Calculated properties

Task: estimate the DD-PBE0 on HSE06 geometries result for a Cr substitutional on Si in zinc-blende silicon carbide (3C polytype, charge 0, spin 1, about Td symmetry, nucleus: Cr with 4 C at 1.95 Å, part of the defect and with the most spin).
Answer: net unpaired spin inside the atomic Voronoi polyhedron 2.104 electrons

Q: What does ωB97M-V//ωB97X-D3(BJ) give for the reactant complex of the gas-phase oxidative addition MoHCp(CO)2 + CH3CH2I → MoH(C2H5)CpI(CO)2 (calculated as a singlet) (remark: not checked against measurements)?
A: The enthalpy relative to the separated reactants at 298 K is -102.5 kJ/mol.

Task: estimate the PBEsol on r2SCAN geometries result for Y in solid solution in nickel disilicide (space group Fm-3m) (chemical-potential range limited by precipitation of the pure elements or by vacancies forming spontaneously, without other compounds as competing phases) (remark: the same calculation in r2SCAN missed its lab check; this route is in doubt).
Answer: activation energy for Ni-vacancy-mediated diffusion at equilibrium under Ni-rich conditions, referenced to the most stable site 7.30 eV and activation energy for Ni-vacancy-mediated diffusion at equilibrium under Si-rich conditions, referenced to the most stable site 3.91 eV

Q: What does DFT (r2SCAN) give for a Sn–Cu defect pair (Sn(Hf)–Cu(i)) in monoclinic hafnium oxide (ground-state configuration in each charge state) (remark: not checked against measurements)?
A: The V_rel (q = +2, EF = VBM) is 7.1 Å3 and the relaxation volume at charge +2, Fermi level at the bottom of the conduction band is 8.8 Å3.

Q: What does transition-state theory with Eckart tunneling on ωB97M-V//ωB97X-D3(BJ) give for the gas-phase protolysis NbCp(CO)4 + CH3OH → Nb(CH3O)(CO)4 + CpH (remark: this method missed its lab check on rates)?
A: The log10 of the per-collision reaction probability at 100 °C in the high-pressure limit is -23.7, the log10 of the per-collision reaction probability at 200 °C in the high-pressure limit is -19.8, the log10 of the per-collision reaction probability at 300 °C in the high-pressure limit is -17.3 and the log10 of the per-collision reaction probability at 400 °C in the high-pressure limit is -15.5.

Q: What does harmonic transition-state theory on r2SCAN+rVV10//rev-vdW-DF2 give for the HfSi(210) surface step from Si2H6* + I* to SiH3SiH2* + HI* (reaction on the Si-terminated slab, bulk cell b < c < a) (remark: the same calculation in rev-vdW-DF2 missed its lab check on barriers; an adsorbate has partly split; the barrier may be too low, as DFT didn't follow the whole path; the barrier may be far too high, as the path may not begin at the reactant's lowest pose)?
A: The log10 of the forward rate coefficient in s⁻¹ per surface site at 200 °C, for unit coverages of the reactants is -5.9, the log10 of the forward rate coefficient in s⁻¹ per surface site at 300 °C, for unit coverages of the reactants is -2.4, the log10 of the forward rate coefficient in s⁻¹ per surface site at 400 °C, for unit coverages of the reactants is 0.1 and the log10 kb (s⁻¹ per site, unit coverages) at 300 °C is 6.7.

Q: What does DFT (r2SCAN) give for an O atom (bonded to 2 Ga and 1 Zn; 2.94 Å from the defect) at interstitial H (charge +1; as a hydroxyl; nearest metals Ga at 2.3 Å, Ga at 2.6 Å, In at 2.7 Å, Zn at 3.0 Å and Ga at 3.2 Å) in amorphous In-Ga-Zn-O (In:Ga:Zn = 1:4:1) (remark: not checked against measurements; a learned potential made the glass; without the cell's charged background, about 0.2 eV higher per unit of positive charge; with the core hole its sign may differ)?
A: The initial-state O 1s core-level shift (CLS) from the mean O binding energy in the defect-free film is 0.55 eV and the initial-state O 1s core-level shift (CLS) from the same atom's binding energy in the pristine structure is 0.36 eV.

Q: What does r2SCAN molecular dynamics give for a recoiling O atom in InGaZnO4 (layered, Ga/Zn-ordered structure, axes b < a < c, bonded to 2 Ga and 2 Zn, 182-atom cell at 0 K, kicked along [1 -0.3 -0.75], 42° from pointing at a bonded neighbour, on a line that passes 0.3 Å from the O atom 2.6 Å ahead) (remark: this method missed its lab check in oxides; may be off, as a trajectory didn't conserve energy well; may depend on the k-points and the cell's size; from the kinematics of one head-on collision with a free atom)?
A: The threshold H ion energy for any lasting displacement damage is 106 eV, the threshold He ion energy for any lasting displacement damage is 37.0 eV, the threshold B ion energy for any lasting displacement damage is 24.6 eV, the threshold F ion energy for any lasting displacement damage is 23.9 eV, the threshold Ar ion energy for any lasting displacement damage is 29.0 eV and the threshold As ion energy for any lasting displacement damage is 40.9 eV.

Q: What does TASK on r2SCAN geometries give for Cd-doped GaSb (F-43m, 2.7×10²⁰ cm⁻³, 1.56% of Ga sites substituted) (non-SOC calculation, ordered array of charge-neutral dopants, undoped r2SCAN+rVV10 cell parameters) (remark: not checked against measurements)?
A: The Fermi level position below the VBM in a rigid-band model of the undoped host with the same number of holes is 0.175 eV and the rigid-band DOS at EF of the host at the same p-type carrier concentration is 2.5e+21 per eV per cm³.

Task: estimate the rev-vdW-DF2 result for an ordered monolayer of the phosphonic acid C4H11O3P (R-PO(OH)2 → RPO3H* + H*, R = butyl, H* on a surface anion) on clean MgO(100) surface (areal density 4.55 nm⁻², 2-molecule supercell) (remark: not checked against measurements; protons moved, so the layer isn't quite the equation's product; the molecules pull a cation off the surface, and may etch it).
Answer: energy of reaction per attached molecule starting from the unfunctionalised substrate and the gas (negative if downhill) -2.81 eV and ΔE_rxn per unit area (vs uncoated surface + gas, negative if exothermic) -12.8 eV/nm²

Task: estimate the DFT (r2SCAN) result for a Si substitutional on As in ordered Ga0.875Al0.125As (space group F-43m) (ordered alloy, 16e site, CN = 4 (Ga), mean bond 2.46 Å).
Answer: Bader charge of the Si atom in charge state -1 -0.20 e

Q: What does hybrid DFT (HSE06) give for Ca on Al's site next to O on N's site in wurtzite AlN (space group P63mc) (charge +1, spin 1/2, about C1 symmetry)?
A: The total spin population on the Al atoms is 0.00 electrons, the total spin population on the Ca atoms is 0.05 electrons, the total spin population on the N atoms is 0.95 electrons and the total spin population on the O atoms is 0.00 electrons.